Cu2Be3Se4 (P-4m2) | hybrid DFT (HSE06) | calculated band gap: 2.60 eV
K2Sn2BiSb (P3m1) | hybrid DFT (HSE06) | calculated band gap: 0.31 eV
MgAgAs (F-43m) | hybrid DFT (HSE06) | calculated band gap: 0.14 eV
Li3CuCl4 (I-42m) | hybrid DFT (HSE06) | calculated band gap: 4.67 eV
HoScS3 (R32) | DFT (r2SCAN) (remark: 4f levels left out) | calculated band gap: 2.32 eV
RbBi2F7 (C2/m) | hybrid DFT (HSE06) | calculated band gap: 6.39 eV
CuSeS (P213) | DFT (r2SCAN) | calculated band gap: 0.00 eV [measured: CuSeS (phase not stated): band gap 0 eV (a metal, no gap)]
Li2FeO3 (P31) | r²SCAN+U | calculated band gap: 0.67 eV
Tl3TmTe6 (Cm) | r²SCAN+rVV10 (remark: 4f levels left out) | calculated band gap: 0.13 eV
Al3VO6 (R3) | r²SCAN+U | calculated band gap: 1.80 eV
SrSm2Se4 (I-42d) | r²SCAN+rVV10 (remark: 4f levels left out) | calculated band gap: 2.12 eV
Cs4CaCdSe4 (I222), start: r²SCAN | GW (G₀W₀@r²SCAN) | calculated band gap: 3.90 eV